Simulation summary

Stillinger-Weber (force field) run on CdHgSSe (R3m), (11-20) surface, 8.6 Å film finished: γ_surf = 0.72 J/m^2
PBE run on Si4Ge3C (P-43m), P substituting for Si, 1 in 16 finished: electronic DOS in a window of about ±0.4 eV centered on the Fermi energy = 0.151 states/eV per atom
PBE run on ferroelectric LiTaO3 (11-20) (R3c, no. 161), 5.2 Å thick film finished: calculated band-gap energy = 3.87 eV; vs experiment: bulk LiTaO3 (R3c): band gap 4.6 eV
PBE+D3(BJ) run on ordered MoS0.25Se0.25Te1.5 (Pm, no. 6), isolated sheet, 1 layer thick finished: cleavage energy E_cl = 0.57 J/m^2
PBE run on Rh, (311)-oriented film, ~11 Å thick, outermost Rh replaced by Co finished: calculated band-gap energy = 0.00 eV
PBEsol run on B1 HfN (001), 4.5 Å thick film (remark: doubtful: it includes the strain energy of another functional's geometry) finished: γ_surf = 1.94 J/m^2
AM05 run on TiWTe8 (P422, no. 89) finished: calculated band-gap energy = 0.00 eV
PBE run on ordered Hf0.25Zr0.75N (Pm-3m, no. 221) finished: E_f = -1.75 eV/atom